carbon substituting for oxygen near the interface of amorphous Al2O3 on amorphous In3GaZn2O8, 0.3 Å into the a-Al2O3 from interface 1 / HSE06 (remark: one site in one model; one charge is only metastable; includes a wider rearrangement of the stack; this method missed its lab check) / trap energy ET − EV for the +4/+3 transition, with respect to the a-In3GaZn2O8 valence band: 3.90 eV / trap energy ET − EV for the +4/-2 transition, with respect to the a-In3GaZn2O8 valence band: 2.80 eV / trap energy ET − EV for the +2/+1 transition, with respect to the a-In3GaZn2O8 valence band: 3.82 eV / trap energy ET − EV for the 0/-1 transition, with respect to the a-In3GaZn2O8 valence band: 3.08 eV